First-principles data

an α-In2Se3-type monolayer of GaInS2Se (S-Ga-Se-In-S from the bottom), the polar form is the one with its fourfold metal below, uniform polarization reversal at fixed lattice, at the transition state
functional: r2SCAN+rVV10
remark: not checked against measurements
shortest Ga–S interatomic distance for Ga with 6 neighbours: 2.40 Å
largest Ga-S separation within the 6-atom coordination shell of Ga: 2.46 Å
shortest Ga–Se interatomic distance for Ga with 6 neighbours: 2.63 Å
largest Ga-Se separation within the 6-atom coordination shell of Ga: 2.88 Å
shortest In–S interatomic distance for In with 4 neighbours: 2.48 Å
largest In-S separation within the 4-atom coordination shell of In: 2.51 Å